MnCo₄Ga₃ [R-3m], (0001) in-plane biaxial strain of -3.6%, no out-of-plane cell relaxation
functional: HSE06
remark: doubtful: the run may have ended in a false, metastable or unconverged electronic or spin state
net moment: 1.15 μB per atom

Na₂AuCoO₄ [Cm]
functional: PBEsol
remark: doubtful: it relaxed to a cell whose proportions differ from the given one's by over 8%
net moment: 0.00 μB per atom

NaMoAl₂F₆ [Fm-3m]
functional: HISS
net moment: 0.30 μB per atom

Li₃RhO₄ [Cmmm], (010) plane strained biaxially by +1%
functional: TASK
net moment: 0.00 μB per atom